DFT results

PdZnIn [Cmcm], (001) surface | DFT-r2SCAN | surface energy γ 1.08 J/m^2
Ca3ZnO [#221] | DFT-r2SCAN | ΔH_f -1.33 eV per atom
pyrochlore gadolinium hafnate | DFT-HSE06 | calculated band-gap energy 5.01 eV
Na2Ca2(CO3)3 [#38] | r²SCAN, static, by perturbation theory | static powder SHG coefficient 0.72 pm/V | largest static nonlinear optical coefficient d for parallel polarisations 1.18 pm/V
Sc5C [R-3m], (10-17) surface | DFT-r2SCAN | surface energy γ 1.28 J/m^2
LiInSi2O6 [C2/c], (110) surface | DFT-r2SCAN | semi-local DFT electron affinity (EA) 3.31 eV | ionization potential (semilocal DFT) 7.88 eV
Nd4GeSe3 [I4/mmm] | r²SCAN+rVV10 (remark: 4f moments left out) | magnetization M 0.00 μB per atom
tetraarsenic pentasulfide (As4S5) [#11], Cl(i) center | the study of a defect in DD-RSH-CAM (with r²SCAN+rVV10's lattice and size correction) | donor ionisation energy E_C − E_D calculated with DD-RSH-CAM 1.49 eV | defect acceptor level above the VBM (DD-RSH-CAM) 1.59 eV | min(E_T − E_V, E_C − E_T) for the deepest defect level in DD-RSH-CAM 1.49 eV
Ca2Si5N8 [#9] | the study of doping limits (r²SCAN, against HSE06's band edges) | upper limit of the Fermi level under n-type doping, measured down from the CBM 0.66 eV | lowest Fermi level attainable by p-type doping, referenced to the VBM 0.91 eV
Ag2CdSiTeSe3 [#8], Co(i) center | the study of a defect (r²SCAN+rVV10, against HSE06's band edges) | formation energy of the defect with the Fermi level at mid-gap, under growth conditions that favour it 1.62 eV | interstitial E_f at E_F = E_g/2 (elemental chemical potential) 1.33 eV
NaZn2F5 [Cmcm], (113) surface | r²SCAN+rVV10 | surface energy γ 0.66 J/m^2
SrAg2SiSe4 [#121] | r²SCAN+rVV10 | ΔH_f -0.86 eV per atom